Calculated properties

1. ordered Ge0.75Si0.25 (Imm2), neutral Ge monovacancy (V_Ge) (next to 4 Ge), periodic cell with 32 atoms: DFT-PBEsol average outward movement of the atoms coordinating the defect site -0.308 Å, maximum host-atom displacement 0.584 Å
2. GeHfO8Ti2 (Pmmm), neutral O monovacancy (V_O) (next to 2 Ge and 1 Ti), periodic cell with 36 atoms: DFT-PBEsol average outward movement of the atoms coordinating the defect site 0.113 Å, maximum host-atom displacement 0.210 Å
3. alpha-AsRh2, neutral Rh-on-As antisite defect (Rh_As), periodic cell with 24 atoms: DFT-r2SCAN average outward movement of the atoms coordinating the defect site 0.064 Å, maximum host-atom displacement 0.064 Å
4. ordered In0.75Ga0.25P0.5As0.5 (Amm2), neutral As-on-In antisite defect (As_In) (site 1 of 2), periodic cell with 32 atoms: DFT-PBEsol average outward movement of the atoms coordinating the defect site -0.027 Å, maximum host-atom displacement 0.106 Å